Computed values

Q: What does r2SCAN give for an oxygen-site vacancy next to calcium at the yttrium position (V_{O}–Ca_{Y}) in bixbyite O3Y2 (charge +1, on the Y site with 6 O at 2.28 Å, atom: Y with 5 O at 2.16 to 2.28 Å, 2.5 Å from the defect)?
A: The net Bader charge on Y in the ground state is 2.13 e and the Δq_Bader(Y) relative to the pristine bulk is -0.07 e.